Calculated properties

Ta-Al compound TaAl (space group Cmmm, No. 65) | r²SCAN | volume per atom 16.6 Å³ per atom
barium iron scandium oxide Ba2FeScO5 (space group Cmc2_1, No. 36) | r²SCAN+U | volume per atom 15.6 Å³ per atom
vanadium nickel germanide V12NiGe3 (space group Pmmm, No. 47) | r²SCAN | volume per atom 13.1 Å³ per atom
Sc-Ni-Zn compound ScNi2Zn10 (space group Cmcm, No. 63) | r²SCAN | volume per atom 14.0 Å³ per atom
potassium indium bismuth oxide K2InBiO (space group P2_1/m, No. 11) | r²SCAN+rVV10 | volume per atom 29.6 Å³ per atom
CaLaPdPt (space group Amm2) | r²SCAN | volume per atom 24.1 Å³ per atom
La3PuO7 (space group Cmcm) | r²SCAN | volume per atom 16.1 Å³ per atom
potassium lutetium fluoride K3LuF6 (space group C2/m, No. 12) | r²SCAN | volume per atom 18.4 Å³ per atom
C16H16BrNO3 (space group P-1, No. 2) | r²SCAN+rVV10 | volume per atom 9.6 Å³ per atom
sodium aluminum rhodium oxide Na2AlRh2O6 (space group C2/m, No. 12) | r²SCAN | volume per atom 11.1 Å³ per atom
Pd2AuIn2 (space group Cmc21) | r²SCAN | volume per atom 18.1 Å³ per atom
C4H8CuO6 (space group P-1, No. 2) | r²SCAN+rVV10 | volume per atom 9.3 Å³ per atom
HfMn12 (space group C2) | r²SCAN | volume per atom 14.8 Å³ per atom
cesium silver calcium bromide CsAg3Ca4Br12 (space group Im-3, No. 204) | r²SCAN+rVV10 | volume per atom 30.7 Å³ per atom
Cs3CuCd2Cl9 (space group C2/m) | r²SCAN+U+rVV10 | volume per atom 27.1 Å³ per atom
MnRh2TeO8 (space group P2/m, No. 10) | r²SCAN+U | volume per atom 10.6 Å³ per atom